Simulation summary

amorphous In-Ga-Zn oxide (In:Ga:Zn = 1:4:1), Ga atom (bonded to 5 O; to 4 O without the defect; 4.00 Å from the defect) at interstitial H (charge -1; as H on metal; nearest metals Zn at 1.7 Å, Zn at 1.7 Å, Ga at 2.6 Å, Ga at 3.1 Å and In at 3.3 Å); HSE06 on r²SCAN geometries (remark: such values missed their lab check; a learned potential made the glass; usually not the lowest form at this charge); quadrupole coupling C_Q of ⁷¹Ga -13.1 MHz
amorphous In-Ga-O with In:Ga = 1:5, Ga atom (bonded to 4 O at 1.81 to 1.84 Å), defect-free, melt-quenched sample 5; LAK on r²SCAN geometries (remark: such values missed their lab check; a learned potential made the glass); quadrupole coupling C_Q of ⁷¹Ga 10.6 MHz
amorphous Ga-Zn-O with Ga:Zn = 5:1, Ga atom (bonded to 4 O at 1.79 to 1.89 Å) (the lower in coupling of 2 such), defect-free, melt-quenched sample 6; r²SCAN with semicore states (remark: such values missed their lab check; a learned potential made the glass); quadrupole coupling C_Q of ⁷¹Ga -23.6 MHz
amorphous In-Ga-O with In:Ga = 1:2, Ga atom (bonded to 4 O; 3.84 Å from the defect) at interstitial H (charge +1; as a hydroxyl; nearest metals Ga at 2.3 Å, Ga at 2.4 Å, In at 2.5 Å, Ga at 3.0 Å and In at 3.0 Å); HSE06 on r²SCAN geometries (remark: such values missed their lab check; a learned potential made the glass); quadrupole coupling C_Q of ⁷¹Ga 14.8 MHz
Ga$_2$O$_3$ in the amorphous phase, Ga atom (bonded to 5 O at 1.89 to 2.16 Å) (the higher in coupling of 2 such), defect-free, melt-quenched sample 6; LAK on r²SCAN geometries (remark: such values missed their lab check; a learned potential made the glass); quadrupole coupling C_Q of ⁷¹Ga 20.0 MHz
amorphous Ga-Zn oxide (Ga:Zn = 2:1), Ga atom (bonded to 4 O; 3.74 Å from the defect) at an O vacancy with one H 3.0 Å away (charge -1; as H on metal; the missing O was bonded to 2 Ga and 2 Zn; the metals nearest to the vacant site are Ga at 1.1 Å, Ga at 1.7 Å, Zn at 2.5 Å, Ga at 3.2 Å and Zn at 3.4 Å); HSE06 on r²SCAN geometries (remark: such values missed their lab check; a learned potential made the glass; metals trap two of the electrons; includes a lasting rearrangement of the glass); quadrupole coupling C_Q of ⁷¹Ga -19.6 MHz